Computed values

Q: What does LAK on r²SCAN geometries give for a Zn atom (neighbours O at 2.00, 2.05, 2.12, 2.19 and 2.33 Å; H at 1.67 Å; nearest metal Ga at 2.82 Å; 1.67 Å from the defect) at interstitial H (charge -1; as H on metal; nearest metals Zn at 1.7 Å, Ga at 1.8 Å, Zn at 2.2 Å, Ga at 2.9 Å and Ga at 3.1 Å) in amorphous InGaZnO₄ with a low mass density of 5.53 g cm⁻³ (remark: such values missed their lab check; a learned potential made the glass; usually not the lowest form at this charge; the sign means little, as η is near 1)?
A: The quadrupole coupling C_Q of ⁶⁷Zn is 14.7 MHz and the field-gradient asymmetry η is 0.96.

Q: What does PBEsol at r²SCAN's lattice give for C on O's site in α-Al2O3 [R-3c] (charge +3, C1 symmetry, local vibrational mode: the 2nd highest of 2, an asymmetric O-C-O stretch) (remark: its lab check passed, but had no case like this; may lie within the host's longitudinal optical band)?
A: The harmonic wavenumber is 933 cm-1.

Q: What does transition-state theory on rev-vdW-DF2//r²SCAN+rVV10 give for the reaction [C2H3O2]* + Hf(NO3)4 → NO3* + [C2H3O2]Hf(NO3)3* at a full inhibitor layer of acetic acid (bound by AcOH → C2H3O2* + ½ H2; 6.7 per nm²), less one molecule per cell, on bare Cu(111) surface (1.48 nm² cell, gas at 10 Pa) (remark: not checked against measurements; from a constrained structure, not a true saddle; the product can fall back, so it assumes a further step that takes 1 s; the top may be a constrained point on the way into the layer; with estimated vibrations)?
A: The log10 of the net rate per site in s⁻¹, ignoring competing reactions (150 °C) is -2.0, the log10 of the net rate per site in s⁻¹, ignoring competing reactions (250 °C) is -4.3 and the log10 of the net rate per site in s⁻¹, ignoring competing reactions (350 °C) is -5.9.

Task: estimate the r²SCAN result for SiGe (F-43m) with Pb on 6.25% of the Si sites (1.5×10²¹ cm⁻³) (ordered alloy, periodic array of neutral dopants, at the undoped r2SCAN lattice, no spin-orbit coupling) (remark: not checked against measurements).
Answer: band velocity relative to the undoped band's (corrected for the array's band folding, conduction band, at the level that one electron per dopant would reach) 1.01, spectral weight kept by the unfolded band (conduction band, at the level that one electron per dopant would reach) 94 %, share of the band on Pb (conduction band, at the level that one electron per dopant would reach) 4.5 % and share of the band on the replaced atom before doping (conduction band, at the level that one electron per dopant would reach) 3.0 %

Task: estimate the optB88-vdW//rev-vdW-DF2 result for the reaction cyclo[CCHCHCHCHCH]* → cyclo[CCCHCHCHCH]* + H* on Ru(10-15) (remark: not checked against measurements).
Answer: reaction energy (each species adsorbed separately) 0.07 eV

Q: What does RPBE give for an ordered alloy with beryllium at a site fraction x = 1/8 on the gallium sublattice of GaN [P6₃mc] (wurtzite structure, neutral Ga7BeN8 cell of symmetry P3m1)?
A: The mean lattice constant a (of the host's cell) is 3.198 Å and the mean lattice constant c (of the host's cell) is 5.211 Å.

Task: estimate the ωB97X-D3(BJ) result for gaseous Zn(CF3)2⁺ (doublet, cation of: bis(trifluoromethyl)zinc).
Answer: Hirshfeld charge on the Zn atom 0.62 e, least positive Hirshfeld charge on one trifluoromethyl ligand 0.18 e, most positive Hirshfeld charge on one trifluoromethyl ligand 0.19 e, Hirshfeld spin population on the Zn atom -0.03, lowest Hirshfeld spin population on one trifluoromethyl ligand 0.50 and highest Hirshfeld spin population on one trifluoromethyl ligand 0.52

Task: estimate the r²SCAN + T-matrix and Boltzmann transport result for a F_Si center in Si-I (charge +1, F relaxed off the site, no free-carrier scattering) (remark: this method missed its lab check on dopants that give free carriers; rough, as an atom is too loosely held to be harmonic).
Answer: lattice thermal conductivity at 300 K (1e17 defects/cm³) 162 W/(m K), lattice thermal conductivity at 300 K (1e18 defects/cm³) 149 W/(m K), lattice thermal conductivity at 300 K (1e19 defects/cm³) 105 W/(m K) and lattice thermal conductivity at 300 K (1e20 defects/cm³) 44.3 W/(m K)

Q: What does r²SCAN give for tetragonal (P42/nmc) HfO2 with Ce on 6.25% of the cation sites (clamped to the polar phase's (111) plane at +2% biaxial strain, in its own lowest orientation, one quasi-random Hf30Ce2O64 cell) (remark: not checked against measurements; the tetragonal cell is distorted, and is tetragonal only on average)?
A: The shortest edge of the pseudocubic cell is 5.098 Å, the middle edge of the pseudocubic cell is 5.132 Å and the longest edge of the pseudocubic cell is 5.240 Å.

Q: What does r²SCAN+rVV10 give for the reaction O-H* + Hf(OtBu)4 → O-Hf(OtBu)3* + tBuOH (Hf(OtBu)4 = tetrakis(tert-butoxo)hafnium) on hydroxylated monoclinic ZrO2(-111), with 4.5 bridging OH per nm² (1.33 nm² cell)?
A: The H-O distance at the transition state (a bond that the reaction forms) is 1.11 Å, the Hf-O distance at the transition state (a bond that the reaction forms) is 2.23 Å, the O-H distance at the transition state (a bond that the reaction breaks) is 1.32 Å, the Hf-O distance at the transition state (a bond that the reaction breaks) is 2.50 Å, the lower bound on the transition state's imaginary frequency is 254 cm-1 and the zero-point correction to the transition-state energy (relative to the separated reactants) is 0.04 eV.

Task: estimate the LDA result for Al-doped rutile TiO₂ with 2 Al replacing Ti and 1 O vacancy per 8 formula units (lowest arrangement found, (001) film at +2% biaxial strain, space group Cm, the ideal rutile cell's axes a ≤ b) (remark: not checked against measurements).
Answer: lattice constant a 4.594 Å, lattice constant b 4.594 Å, lattice constant c 2.891 Å, volume per formula unit 30.50 Å³ and largest deviation of a cell angle from 90° 1.7 degrees

Task: estimate the ωB97M-V//ωB97X-D3(BJ) result for electron-impact ion-pair formation from gas-phase PH₂(SH) yielding PH₂⁺ and SH⁻ (remark: not checked against measurements).
Answer: thermochemical threshold energy at 0 K 10.26 eV

Q: What does GGA-PBEsol give for an Ta_5 cluster adsorbed on the α-cristobalite SiO₂(101) surface at a coverage of 4.9 single silanols/nm² (lowest form found, unreacted with the surface) (remark: the same calculation in r2SCAN+rVV10 missed its lab check; may include a change of the surface itself; rests on an intact structure that is metastable against reacting with the surface)?
A: The energy per atom relative to the bulk metal is 3.19 eV, the binding energy per atom against free atoms (positive if bound) is 5.75 eV and the energy to split into adsorbed clusters of 3 and 2 atoms is 6.80 eV.

Q: What does r²SCAN ΔSCF give for an O atom (neighbours Ga at 1.89 Å (which has 4 O), In at 2.05 Å (4 O), In at 2.10 Å (5 O); 2.53 Å from the defect) at an O vacancy (charge +2; the missing O was bonded to 3 In and 1 Ga; nearest metals In at 2.2 Å, Ga at 2.3 Å, In at 2.5 Å, In at 2.6 Å and Ga at 3.8 Å) in amorphous In-Ga mixed oxide with a molar In-to-Ga ratio of 1:1 (remark: not checked against measurements; a learned potential made the glass; without the cell's charged background, about 0.2 eV higher per unit of positive charge)?
A: The core-level O 1s binding-energy shift (relative to its element's mean in the defect-free film) is 0.92 eV.

Task: estimate the r²SCAN with semicore states result for an O atom (bonded to 4 Zn at 1.93 to 2.04 Å) in amorphous In-Zn oxide (In:Zn = 1:3) (defect-free, quenched sample 4) (remark: such values missed their lab check; a learned potential made the glass; the sign means little, as η is near 1).
Answer: quadrupole coupling C_Q of ¹⁷O 1.47 MHz

Q: What does r²SCAN+rVV10 give for the etch step HF(g) → F (on 1 Hf) + H (on 1 O) (HF splitting its H-F bond, starting over Hf and O) on a-HfO₂ with 6.7 OH/nm² (1.19 nm² cell) (remark: not checked against measurements; one patch of a glass that a learned potential made; other bonds change too)?
A: The energy of the same dissociation (from the separated reactants to its lowest product found, which may be bonded otherwise than in the equation) is -1.18 eV.